## WAlO4 (C2/m), Sc substituting for W, 1 in 6
GGA-PBEsol results
substitution energy: -2.50 eV

## Ti4MoC5 (R-3m, No. 166), Sc-for-Ti substitution (Sc_Ti) (site 1 of 2), 1 in 16
GGA-PBEsol results
substitution energy: 1.12 eV

## ScMn4Al8 (C2/m, No. 12), Zn-for-Al substitution (Zn_Al) (12-fold site), 1 in 16
r²SCAN+SOC results
substitution energy: 0.70 eV

## PtPdSi (P4/nmm), Ga substituting for Si, 1 in 8
r²SCAN+SOC results
substitution energy: -0.14 eV

## V5S4 (I4/m, No. 87), Pd-for-vanadium substitution (Pd_V) (7-fold site), 1 in 15
GGA-PBEsol results
substitution energy: 1.78 eV

## TiNbMo6 (P4/mmm, No. 123), W-for-Mo substitution (W_Mo) (site 2 of 3), 1 in 24
GAM results
substitution energy: -0.04 eV

## La2PdCu3As4 (P-4m2, No. 115), Ba-for-La substitution (Ba_La), 1 in 8
MACE-MPA-0 (machine-learned potential) results
substitution energy: 0.94 eV

## alpha-cristobalite SiO2 (P41212), Cd substituting for Si, 1 in 8
r²SCAN results
substitution energy: 10.85 eV

## PbB2ZrO6 (R-3, No. 148), Ga-for-Pb substitution (Ga_Pb), 1 in 7
r²SCAN results
substitution energy: 2.24 eV

## Ca2GaAl (Cmcm), Si substituting for Al, 1 in 8
GGA-PBEsol results
substitution energy: -0.05 eV

## Ga3Al4P6As (Cm, No. 8), Pb-for-Ga substitution (Pb_Ga) (site 1 of 3), 1 in 9
r²SCAN+rVV10 results
substitution energy: 2.42 eV

## Ta10Ga6N (P-31m, No. 162), Cd-for-Ga substitution (Cd_Ga), 1 in 12
r²SCAN results
substitution energy: 2.35 eV

## Ga2SeS (R3m), I substituting for Se, 1 in 7
rev-vdW-DF2 results
substitution energy: 1.48 eV

## hafnium germanate (I4_1/a, No. 88), Br-for-O substitution (Br_O), 1 in 16
GGA-PBEsol results
substitution energy: 6.70 eV

## NbRu2Al (Fm-3m, No. 225), Si-for-Al substitution (Si_Al), 1 in 8
optB88-vdW results
remark: doubtful: it includes the strain energy of another functional's geometry
substitution energy: 0.72 eV

## AlB2P3 (P3m1, No. 156), Si-for-P substitution (Si_P) (site 4 of 6), 1 in 18
MS2 results
remark: doubtful: it includes the strain energy of another functional's geometry
substitution energy: 2.08 eV

## PdTl2Br2Cl4 (I4/mmm), Al substituting for Tl, 1 in 8
HSE results
remark: doubtful: it includes the strain energy of another functional's geometry
substitution energy: -0.87 eV

## HfPt9Sn2 (P4/mmm, No. 123), Au-for-Pt substitution (Au_Pt) (site 3 of 4), 1 in 36
GGA-PBEsol results
substitution energy: 0.62 eV

## SnGe11 (P-4m2), P substituting for Ge (site 1 of 6), 1 in 44
optB88-vdW results
remark: doubtful: it includes the strain energy of another functional's geometry
substitution energy: 0.22 eV

## LaAg3Al2 (P6/mmm, No. 191), Zn-for-Al substitution (Zn_Al), 1 in 12
HSE results
remark: doubtful: it includes the strain energy of another functional's geometry
substitution energy: 0.16 eV

## BaCaCu2Si2 (P-3m1), Sb substituting for Si, 1 in 8
MS-B86bl results
remark: doubtful: it includes the strain energy of another functional's geometry
substitution energy: -1.14 eV

## hexagonal cadmium(II) sulfide, Zr-for-Cd substitution (Zr_Cd), 1 in 18
r²SCAN+D3(BJ) results
remark: doubtful
substitution energy: 0.10 eV

## Cs2Mo3As3 (P-6m2, No. 187), Si-for-As substitution (Si_As) (site 2 of 2), 1 in 12
r²SCAN results
substitution energy: 1.43 eV

## Ra2ZnTeO6 (Fm-3m, No. 225), Cu-for-Zn substitution (Cu_Zn), 1 in 4
r²SCAN results
substitution energy: 2.44 eV

## MgTiTa (P4/nmm), W substituting for Ta, 1 in 8
GGA-PBEsol results
substitution energy: -0.15 eV

## La3Pd5Si (C2/m, No. 12), Ni-for-Pd substitution (Ni_Pd) (12-fold site), 1 in 20
HSE results
remark: doubtful: it includes the strain energy of another functional's geometry
substitution energy: 1.21 eV

## ordered Hf0.5Zr0.5As0.5P0.5 (P-3m1, No. 164), Ta-for-Hf substitution (Ta_Hf), 1 in 8
r²SCAN+SOC results
remark: doubtful: it includes the strain energy of another functional's geometry
substitution energy: 1.50 eV

## pentamolybdenum trisilicide (C2/c, No. 15), Mg-for-Mo substitution (Mg_Mo) (15-fold site), 1 in 20
MACE-MPA-0 (machine-learned potential) results
substitution energy: 0.89 eV

## HfGeN2O (Cm, No. 8), S-for-N substitution (S_N) (next to 2 Ge and 1 Hf), 1 in 14
GGA-PBEsol results
remark: doubtful
substitution energy: 0.76 eV

## γ-titanium monoaluminide, Gd-for-Ti substitution (Gd_Ti), 1 in 16
HSE results
substitution energy: 0.10 eV

## B4 magnesium selenide, Si-for-Se substitution (Si_Se), 1 in 36
r²SCAN+rVV10 results
remark: doubtful: it includes the strain energy of another functional's geometry
substitution energy: 5.76 eV

## ordered Sn0.375Ge0.375Si0.25 (Pmm2, No. 25), C-for-Si substitution (C_Si) (next to 2 Ge and 2 Sn), 1 in 8
DFT-LDA results
remark: doubtful: it includes the strain energy of another functional's geometry
substitution energy: 2.69 eV